DFT results

Formula	Symmetry	experiment	Method	Remark	Formation energy from the elements [eV atom⁻¹]
hexagonal BaPdSb	#194	-	PET-OMat-S (machine-learned potential)	-	-0.90
cubic Y3PbB	#221	-	DFT-PBEsol	-	-0.47
tetragonal Ti5CuNi2	#131	-	BEEF-vdW	doubtful: it includes the strain energy of another functional's geometry	-0.13
cubic KPbF3	#221	-	TPSS	-	-2.43
orthorhombic LaRu2Si	#63	-	PET-MAD-S 1.6 (machine-learned potential)	-	-0.63
tetragonal AuSn4	#88	AuSn4 (phase not stated): formation enthalpy = -9.25 kcal/mol (298.15 K)	SCAN	doubtful: it includes the strain energy of another functional's geometry	0.00
monoclinic NiCuSn2	#11	-	DFT-HSE06	-	-0.09
monoclinic SnWSSe3	#6	-	DFT-HSE06	doubtful: it includes the strain energy of another functional's geometry	-0.30